Relaxed structures from a DFT study of interstitial He at the 90° Shockley partial in C (Fd-3m)

They can include metastable forms and reference structures, such as a clean host or a free molecule. Learned potentials proposed many of the starting structures, and made any amorphous part.

The defect in the dipole's cell (C576He), relaxed in r2SCAN:
577
Lattice="12.3639 -12.4029 0.0097 13.8274 12.4029 -0.0127 0 0 10.0687" pbc="T T T"
C 12.925 -10.567 0.014
C 14.337 -10.036 0.016
C 9.912 -8.521 0.012
C 14.277 -8.492 0.012
C 11.363 -7.991 0.012
C 15.7 -7.961 0.009
C 6.919 -6.464 0.013
C 11.339 -6.439 0.009
C 15.687 -6.435 0.007
C 8.393 -5.927 0.004
C 12.798 -5.924 0.009
C 12.817 -4.379 0.008
C 17.144 -4.411 0.007
C 14.283 -3.873 0.007
C 18.591 -3.927 0.018
C 5.401 -3.849 0.004
C 9.896 -3.842 0.006
C 18.626 -2.397 0.027
C 9.959 -2.288 0.008
C 14.352 -2.329 0.005
C 2.361 -1.814 0.015
C 11.477 -1.789 0.007
C 2.198 -0.246 0.031
C 11.629 -0.244 0.017
C 0.711 0.265 0.013
C 4.981 0.317 0.046
C 13.115 0.26 0.003
C 13.255 1.806 0.005
C 22.375 1.766 -0.001
C 4.834 1.892 0.007
C 8.999 1.93 0.018
C 19.259 2.226 0.037
C 14.745 2.313 0.002
C 23.812 2.333 0.002
C 10.432 2.377 0.007
C 19.267 3.812 0.017
C 10.487 3.902 0.005
C 14.817 3.859 0.003
C 20.756 4.349 0.007
C 11.934 4.396 0.003
C 16.303 4.363 0.003
C 7.637 5.946 -0.003
C 11.956 5.927 0.002
C 16.319 5.921 0.002
C 9.08 6.435 0.009
C 13.401 6.441 0
C 17.789 6.442 0.004
C 9.075 7.943 0.02
C 13.383 7.983 -0.002
C 17.768 8.009 -0.002
C 10.502 8.46 -0.007
C 14.822 8.506 -0.003
C 14.758 10.053 -0.004
C 20.072 -1.936 0.11
C 8.776 0.447 0.174
C 20.41 -0.452 0.408
C 7.274 0.458 0.843
C 21.949 -0.426 1.042
C 6.947 1.944 1.139
C 7.662 -3.814 1.234
C 7.674 -2.233 1.204
C 22.125 -1.947 1.239
C 9.263 -1.74 1.25
C 18.093 -0.325 1.234
C 15.293 0.241 1.24
C 24.751 0.25 1.242
C 8.328 2.476 1.248
C 5.481 4.458 1.231
C 12.592 10.036 1.249
C 10.754 -10.582 1.267
C 12.178 -10.049 1.271
C 12.109 -8.503 1.27
C 16.424 -8.47 1.261
C 9.149 -8.025 1.27
C 13.544 -7.981 1.269
C 9.128 -6.45 1.266
C 13.524 -6.439 1.267
C 17.839 -6.441 1.255
C 19.282 -5.958 1.265
C 6.179 -5.94 1.27
C 10.602 -5.925 1.268
C 14.969 -5.926 1.266
C 19.285 -4.46 1.276
C 10.617 -4.365 1.267
C 14.989 -4.392 1.265
C 6.17 -4.348 1.26
C 20.717 -3.974 1.308
C 12.102 -3.86 1.268
C 16.439 -3.896 1.264
C 20.702 -2.486 1.338
C 16.497 -2.358 1.261
C 3.13 -2.321 1.274
C 12.17 -2.313 1.268
C 17.944 -1.887 1.27
C 4.59 -1.762 1.283
C 13.659 -1.808 1.263
C 13.797 -0.263 1.256
C 4.437 -0.199 1.343
C 9.516 -0.19 1.312
C 2.893 0.293 1.303
C 10.974 0.283 1.283
C 19.902 1.691 1.34
C 11.103 1.832 1.269
C 15.448 1.784 1.254
C 2.713 1.855 1.268
C 21.544 2.217 1.271
C 12.567 2.33 1.265
C 16.978 2.275 1.256
C 4.101 2.403 1.259
C 17.032 3.834 1.26
C 21.495 3.816 1.262
C 12.637 3.872 1.262
C 8.347 3.96 1.258
C 18.529 4.337 1.275
C 9.785 4.426 1.262
C 14.104 4.379 1.261
C 9.8 5.937 1.267
C 14.126 5.925 1.259
C 18.533 5.922 1.265
C 11.237 6.441 1.261
C 15.586 6.441 1.259
C 11.224 7.968 1.259
C 15.566 7.995 1.257
C 12.649 8.494 1.256
C 17.021 8.527 1.258
C 14.004 10.568 1.252
C 13.86 12.14 1.251
C 19.544 0.149 1.476
C 7.371 -0.158 2.317
He 21.144 -0.931 2.411
C 22.56 0.23 2.447
C 6.206 2.47 2.435
C 12.927 -10.567 2.531
C 14.337 -10.034 2.534
C 9.911 -8.522 2.527
C 14.276 -8.494 2.528
C 11.362 -7.991 2.527
C 15.699 -7.969 2.525
C 6.918 -6.466 2.528
C 11.339 -6.44 2.526
C 15.684 -6.445 2.524
C 8.391 -5.925 2.521
C 12.798 -5.925 2.526
C 17.118 -5.944 2.519
C 12.817 -4.38 2.525
C 17.128 -4.437 2.524
C 8.395 -4.34 2.512
C 18.561 -3.976 2.53
C 14.282 -3.874 2.524
C 5.433 -3.819 2.523
C 9.89 -3.836 2.526
C 18.557 -2.498 2.546
C 22.826 -2.397 2.521
C 9.943 -2.278 2.531
C 14.349 -2.332 2.521
C 5.391 -2.22 2.515
C 2.352 -1.816 2.528
C 11.47 -1.786 2.532
C 15.811 -1.835 2.518
C 7.021 -1.698 2.451
C 15.939 -0.285 2.502
C 24.059 -0.28 2.483
C 2.191 -0.246 2.537
C 11.623 -0.243 2.546
C 17.392 0.187 2.474
C 0.714 0.266 2.521
C 13.119 0.262 2.53
C 17.655 1.737 2.537
C 13.258 1.806 2.523
C 22.358 1.773 2.504
C 4.809 1.942 2.526
C 8.967 1.879 2.517
C 14.749 2.312 2.518
C 23.807 2.333 2.511
C 10.417 2.354 2.524
C 10.478 3.892 2.521
C 14.819 3.859 2.518
C 6.202 3.966 2.472
C 20.756 4.345 2.526
C 11.93 4.39 2.52
C 16.305 4.364 2.519
C 7.632 4.455 2.509
C 11.953 5.924 2.519
C 16.322 5.925 2.517
C 7.638 5.954 2.52
C 9.081 6.439 2.53
C 13.399 6.439 2.517
C 17.796 6.448 2.52
C 9.077 7.945 2.543
C 13.381 7.982 2.515
C 17.778 8.025 2.515
C 10.499 8.472 2.522
C 14.819 8.504 2.514
C 14.754 10.051 2.512
C 11.853 10.553 2.505
C 8.823 0.318 2.553
C 19.25 2.23 2.584
C 19.263 3.811 2.552
C 19.906 -1.986 2.664
C 5.03 0.445 2.697
C 19.578 -0.462 2.992
C 6.521 0.453 3.376
C 18.123 -0.448 3.621
C 6.85 1.933 3.67
C 10.746 -10.585 3.784
C 12.174 -10.051 3.788
C 12.106 -8.504 3.788
C 16.423 -8.465 3.788
C 9.159 -8.008 3.787
C 13.543 -7.983 3.787
C 9.136 -6.443 3.782
C 13.522 -6.442 3.786
C 17.842 -6.44 3.775
C 19.283 -5.951 3.788
C 6.178 -5.941 3.786
C 10.605 -5.922 3.784
C 14.966 -5.93 3.784
C 6.169 -4.352 3.779
C 10.62 -4.365 3.783
C 14.984 -4.399 3.784
C 19.287 -4.449 3.798
C 20.723 -3.958 3.819
C 12.104 -3.86 3.784
C 16.428 -3.908 3.783
C 7.657 -3.815 3.77
C 16.475 -2.382 3.785
C 3.12 -2.33 3.781
C 12.174 -2.314 3.785
C 7.666 -2.23 3.752
C 17.899 -1.938 3.777
C 22.095 -1.888 3.785
C 4.558 -1.763 3.779
C 13.662 -1.808 3.781
C 9.224 -1.74 3.809
C 13.801 -0.262 3.783
C 21.977 -0.295 3.761
C 4.288 -0.192 3.84
C 15.286 0.242 3.77
C 2.843 0.287 3.806
C 10.925 0.289 3.818
C 24.746 0.25 3.757
C 11.094 1.832 3.788
C 15.441 1.788 3.78
C 2.708 1.859 3.786
C 12.566 2.328 3.781
C 16.96 2.286 3.779
C 21.588 2.292 3.793
C 4.101 2.419 3.786
C 8.292 2.395 3.759
C 17.026 3.841 3.78
C 21.525 3.848 3.782
C 8.33 3.924 3.767
C 12.637 3.871 3.779
C 18.524 4.347 3.793
C 9.776 4.408 3.778
C 14.104 4.378 3.777
C 5.484 4.454 3.752
C 9.794 5.928 3.783
C 14.125 5.924 3.776
C 18.531 5.926 3.782
C 11.235 6.435 3.777
C 15.586 6.439 3.775
C 11.223 7.962 3.775
C 15.564 7.992 3.773
C 12.648 8.493 3.772
C 17.016 8.522 3.772
C 12.592 10.038 3.767
C 14.006 10.569 3.769
C 13.865 12.14 3.762
C 20.704 -2.452 3.856
C 9.37 -0.194 3.858
C 20.127 1.723 3.861
C 20.486 0.177 4.004
C 6.429 -0.178 4.83
C 9.911 -8.521 5.048
C 14.277 -8.492 5.047
C 11.362 -7.991 5.047
C 15.7 -7.961 5.044
C 6.919 -6.464 5.047
C 11.339 -6.439 5.044
C 15.687 -6.435 5.043
C 8.393 -5.927 5.038
C 12.797 -5.925 5.044
C 17.128 -5.93 5.037
C 12.817 -4.379 5.044
C 17.143 -4.411 5.043
C 8.4 -4.349 5.028
C 14.282 -3.873 5.042
C 5.401 -3.849 5.038
C 9.896 -3.842 5.04
C 22.824 -2.42 5.033
C 5.343 -2.292 5.028
C 9.959 -2.288 5.043
C 14.35 -2.329 5.042
C 2.361 -1.814 5.05
C 11.477 -1.789 5.042
C 15.818 -1.835 5.036
C 6.797 -1.724 4.962
C 15.989 -0.291 5.006
C 24.092 -0.284 5.016
C 17.54 0.191 4.966
C 22.646 0.201 4.993
C 13.115 0.26 5.038
C 17.694 1.738 5.012
C 13.255 1.806 5.04
C 22.372 1.768 5.046
C 4.834 1.892 5.041
C 14.745 2.313 5.036
C 23.81 2.333 5.04
C 10.432 2.377 5.041
C 6.208 2.45 4.968
C 10.487 3.902 5.039
C 14.817 3.859 5.037
C 6.198 3.955 5.001
C 7.631 4.444 5.024
C 11.934 4.396 5.037
C 16.302 4.364 5.037
C 20.756 4.35 5.041
C 7.638 5.947 5.032
C 11.955 5.928 5.036
C 16.319 5.921 5.036
C 9.079 6.437 5.045
C 13.401 6.441 5.034
C 17.789 6.442 5.038
C 13.383 7.983 5.032
C 17.768 8.009 5.032
C 10.501 8.463 5.031
C 14.821 8.506 5.032
C 14.757 10.053 5.031
C 11.855 10.545 5.023
C 12.925 -10.567 5.05
C 14.336 -10.036 5.052
C 18.59 -3.926 5.054
C 18.623 -2.397 5.065
C 2.198 -0.246 5.067
C 11.629 -0.244 5.052
C 0.711 0.265 5.05
C 4.981 0.317 5.08
C 8.999 1.93 5.052
C 19.257 2.23 5.07
C 19.266 3.814 5.051
C 9.074 7.946 5.058
C 20.069 -1.934 5.154
C 8.776 0.447 5.208
C 20.405 -0.452 5.452
C 7.274 0.458 5.877
C 21.899 -0.444 6.127
C 7.674 -2.233 6.238
C 6.947 1.944 6.173
C 10.751 -10.586 6.304
C 12.176 -10.05 6.307
C 12.108 -8.504 6.305
C 16.425 -8.47 6.296
C 9.147 -8.025 6.305
C 13.544 -7.981 6.304
C 9.128 -6.45 6.3
C 13.524 -6.439 6.302
C 17.841 -6.439 6.289
C 19.284 -5.956 6.3
C 6.179 -5.939 6.305
C 10.602 -5.925 6.303
C 14.969 -5.925 6.301
C 19.289 -4.457 6.311
C 10.617 -4.365 6.302
C 14.99 -4.391 6.3
C 6.169 -4.348 6.294
C 20.72 -3.968 6.347
C 12.101 -3.86 6.303
C 16.441 -3.894 6.3
C 7.661 -3.814 6.269
C 16.5 -2.356 6.298
C 3.13 -2.322 6.309
C 12.169 -2.313 6.303
C 17.951 -1.881 6.306
C 22.116 -1.943 6.294
C 4.59 -1.762 6.317
C 13.659 -1.808 6.299
C 9.263 -1.74 6.284
C 13.797 -0.263 6.292
C 18.096 -0.32 6.268
C 9.516 -0.19 6.346
C 15.294 0.241 6.276
C 24.744 0.246 6.282
C 2.894 0.293 6.338
C 10.974 0.283 6.318
C 11.103 1.832 6.303
C 15.448 1.784 6.289
C 2.714 1.855 6.303
C 21.537 2.223 6.306
C 12.567 2.33 6.3
C 16.978 2.276 6.291
C 4.101 2.404 6.294
C 8.328 2.475 6.283
C 17.032 3.835 6.295
C 21.492 3.819 6.297
C 12.637 3.872 6.296
C 8.347 3.96 6.292
C 18.528 4.338 6.309
C 9.786 4.426 6.296
C 14.104 4.379 6.295
C 5.481 4.459 6.265
C 9.8 5.937 6.301
C 14.126 5.925 6.293
C 18.533 5.923 6.299
C 11.237 6.44 6.295
C 15.586 6.441 6.293
C 11.224 7.966 6.294
C 15.566 7.994 6.292
C 12.649 8.493 6.29
C 17.021 8.527 6.292
C 12.591 10.034 6.284
C 14.003 10.567 6.287
C 13.857 12.138 6.288
C 20.716 -2.471 6.386
C 4.438 -0.199 6.377
C 19.902 1.698 6.371
C 19.551 0.158 6.507
C 7.371 -0.158 7.351
C 8.395 -4.34 7.546
C 5.391 -2.22 7.549
C 7.021 -1.698 7.485
C 15.944 -0.284 7.538
C 24.04 -0.293 7.513
C 17.404 0.188 7.51
C 22.491 0.199 7.472
C 22.338 1.762 7.536
C 23.799 2.321 7.544
C 6.206 2.47 7.47
C 6.202 3.966 7.507
C 7.632 4.454 7.543
C 13.382 7.98 7.549
C 17.779 8.025 7.549
C 14.82 8.503 7.548
C 14.754 10.05 7.546
C 11.851 10.547 7.539
C 12.928 -10.567 7.565
C 14.338 -10.034 7.568
C 9.906 -8.527 7.561
C 14.277 -8.493 7.563
C 11.36 -7.995 7.562
C 15.701 -7.968 7.559
C 6.918 -6.465 7.563
C 11.338 -6.442 7.561
C 15.686 -6.442 7.558
C 8.391 -5.924 7.556
C 12.797 -5.926 7.56
C 17.123 -5.939 7.553
C 12.818 -4.381 7.56
C 17.136 -4.428 7.558
C 18.574 -3.962 7.562
C 14.283 -3.873 7.558
C 5.433 -3.819 7.558
C 9.89 -3.836 7.56
C 18.593 -2.477 7.573
C 22.825 -2.405 7.558
C 9.943 -2.277 7.565
C 14.351 -2.331 7.556
C 2.353 -1.817 7.562
C 11.47 -1.786 7.567
C 15.815 -1.834 7.553
C 2.192 -0.246 7.571
C 11.623 -0.242 7.581
C 0.715 0.265 7.554
C 8.823 0.318 7.588
C 13.119 0.262 7.565
C 17.658 1.738 7.572
C 13.258 1.806 7.558
C 4.809 1.942 7.56
C 8.967 1.879 7.551
C 19.25 2.233 7.618
C 14.749 2.312 7.553
C 10.417 2.354 7.558
C 19.262 3.813 7.587
C 10.479 3.891 7.555
C 14.819 3.859 7.553
C 20.755 4.348 7.561
C 11.931 4.389 7.554
C 16.305 4.364 7.553
C 11.953 5.923 7.553
C 16.322 5.925 7.552
C 7.638 5.954 7.554
C 9.082 6.437 7.564
C 13.4 6.438 7.551
C 17.796 6.449 7.554
C 9.078 7.942 7.578
C 10.5 8.468 7.556
C 19.975 -1.946 7.681
C 5.031 0.445 7.732
C 19.648 -0.459 7.979
C 6.521 0.453 8.41
C 18.144 -0.449 8.649
C 6.85 1.933 8.705
C 10.744 -10.588 8.815
C 12.173 -10.052 8.821
C 12.106 -8.506 8.821
C 16.423 -8.464 8.822
C 9.158 -8.009 8.821
C 13.543 -7.983 8.821
C 9.135 -6.443 8.816
C 13.523 -6.441 8.819
C 17.843 -6.439 8.809
C 6.178 -5.941 8.821
C 10.605 -5.922 8.818
C 14.967 -5.928 8.817
C 19.284 -5.949 8.822
C 6.169 -4.352 8.814
C 10.62 -4.365 8.817
C 14.987 -4.397 8.817
C 19.29 -4.447 8.83
C 12.104 -3.86 8.818
C 16.434 -3.904 8.815
C 7.657 -3.815 8.804
C 16.487 -2.379 8.814
C 3.12 -2.331 8.815
C 12.174 -2.314 8.819
C 7.666 -2.23 8.786
C 17.92 -1.932 8.803
C 22.092 -1.894 8.807
C 4.558 -1.763 8.813
C 13.663 -1.808 8.815
C 9.224 -1.74 8.844
C 13.802 -0.262 8.817
C 21.949 -0.317 8.763
C 15.289 0.242 8.804
C 24.742 0.247 8.782
C 2.844 0.287 8.84
C 11.094 1.832 8.822
C 15.443 1.788 8.814
C 2.709 1.859 8.82
C 12.566 2.328 8.815
C 16.962 2.286 8.813
C 21.585 2.294 8.825
C 4.101 2.419 8.82
C 8.292 2.394 8.793
C 17.026 3.84 8.815
C 21.524 3.849 8.816
C 8.33 3.923 8.801
C 12.637 3.871 8.813
C 18.524 4.347 8.827
C 9.776 4.407 8.812
C 14.104 4.378 8.812
C 5.484 4.455 8.786
C 9.794 5.926 8.817
C 14.126 5.924 8.81
C 18.531 5.926 8.817
C 11.236 6.432 8.811
C 15.586 6.439 8.81
C 11.225 7.958 8.808
C 15.565 7.991 8.807
C 12.65 8.491 8.806
C 17.016 8.522 8.807
C 12.594 10.035 8.8
C 14.007 10.568 8.802
C 13.864 12.138 8.791
C 20.725 -3.958 8.851
C 20.716 -2.452 8.883
C 4.289 -0.192 8.874
C 9.37 -0.194 8.892
C 10.925 0.289 8.852
C 20.129 1.724 8.893
C 20.497 0.179 9.023
C 6.429 -0.178 9.865
C 6.797 -1.724 9.997
C 15.992 -0.292 10.037
C 24.099 -0.285 10.038
C 17.548 0.19 9.999
C 22.658 0.2 9.984
C 17.697 1.737 10.047
C 6.208 2.45 10.002
C 6.198 3.955 10.035
C 17.128 -5.93 10.07
C 8.4 -4.349 10.062
C 22.829 -2.425 10.059
C 5.343 -2.292 10.062
C 15.822 -1.835 10.066
C 7.631 4.444 10.057
C 11.858 10.544 10.053
